DFT results

compound  space group  system  lab value  theory  remark  conduction band minimum below the vacuum level [eV]
SrCaOsH6(110) slab  F-43m, no. 216  film 10.4 angstroms in thickness  -  PW91  -  2.13
HfSnO4(010) slab  Pnc2, no. 30  film 7.3 angstroms in thickness  -  r2SCAN  -  5.06
Al2PAs  R3m  (11-20) surface, 17.7 Å film  -  HSE06  -  4.28
SrGaSiH(11-20) slab  P3m1, no. 156  film 8.4 angstroms in thickness  -  HSE06@PBE  -  3.14
YSeH  P-6m2  (11-20) surface, 7.6 Å film  -  LAK  -  3.13
Sc2AlN3(001) slab  Immm, no. 71  film 18.3 angstroms in thickness  -  PBE  -  2.64
Si2CGe(11-20) slab  P63mc, no. 186  film 8.6 angstroms in thickness  -  optB88-vdW  -  4.32
orthorhombic CrVO4  Cmcm  (110) surface, 13.8 Å film  -  PBE  -  4.41
γ-GaSe  R3m, no. 160  two-dimensional (2D) nanosheet, 2-layer  GaSe (phase not stated): electron affinity 3.35 eV  PBE+D3(BJ)  -  3.96
ordered In0.5Ga0.5Se  R3m, no. 160  two-dimensional (2D) nanosheet, 2-layer  -  PBE0@PBE  doubtful  4.19
Sb2SeTe2  R3m, no. 160  two-dimensional (2D) nanosheet, 1L  -  HSE06@PBE  doubtful  3.81
Pt3SSe5  -  P_S in a sheet, 1/4 substitution  -  HSEsol  doubtful  5.13